Crystal	Case	Theory	Remark	Thermodynamic threshold energy at 0 K [eV]
the gas-phase dissociative electron attachment e⁻ + SiCl2(OH)2 → SiCl2(OH)⁻ + OH	-	ωB97M-V//ωB97X-D3(BJ)	not checked against measurements	3.00
the gas-phase dissociative ionization e⁻ + IrO2I2 → IrOI2⁺ + O + 2 e⁻	-	CCSD(T)//ωB97X-D3(BJ)	not checked against measurements; some of this molecule's thresholds have a large triples correction; a ground state's spin is unsure	12.12
gas-phase dissociative ionization e⁻ + ZnMe(NC4H8) → ZnMe⁺ + NC4H8 + 2 e⁻	ligand: pyrrolidino	ωB97M-V//ωB97X-D3(BJ)	not checked against measurements	10.17
gas-phase ion-pair formation e⁻ + PCl2(OiPr) → PCl2⁻ + OiPr⁺ (rearranged) + e⁻	-	r2SCAN-D4//ωB97X-D3(BJ)	not checked against measurements	7.83
dissociative ionization of gaseous SO(OH)2 into SO2(OH) + H⁺ + 2 e⁻ by electron impact	parent molecule: sulfurous acid	B2GP-PLYP-D3(BJ)//ωB97X-D3(BJ)	not checked against measurements	17.19
gas-phase dissociative ionization e⁻ + Ir(dmae) → Ir⁺ + dmae + 2 e⁻	dmae: 2-dimethylaminoethoxo	r2SCAN-D4//ωB97X-D3(BJ)	not checked against measurements; a ground state's spin is unsure	12.09
gas-phase dissociative ionization e⁻ + FeCpH(CO) → FeH(CO) + Cp⁺ + 2 e⁻	-	B2GP-PLYP-D3(BJ)//ωB97X-D3(BJ)	not checked against measurements; spin-contaminated	11.29
electron-impact ion-pair formation from gas-phase Ti(NCO)4 yielding Ti(NCO)3⁺ and NCO⁻	-	ωB97M-V//ωB97X-D3(BJ)	not checked against measurements	8.85
gas-phase electron-impact dissociative ionization e + Hf(GeH3)Cl3 → HfCl3⁺ + GeH3 + 2e	-	ωB97M-V//ωB97X-D3(BJ)	not checked against measurements	10.40
reaction C2Cl4(g) + e⁻ → CCl2CCl⁻(g) + Cl(g)	parent molecule: tetrachloroethylene	ωB97M-V//ωB97X-D3(BJ)	not checked against measurements	1.22
the gas-phase dissociative electron attachment e⁻ + Al(nPr)Cl2 → Al(nPr)Cl⁻ + Cl	-	ωB97M-V//ωB97X-D3(BJ)	not checked against measurements	3.57
gas-phase ion-pair formation e⁻ + LaCl2(NHMe) → LaCl2⁻ + NHMe⁺ (rearranged) + e⁻	-	ωB97M-V//ωB97X-D3(BJ)	not checked against measurements	8.66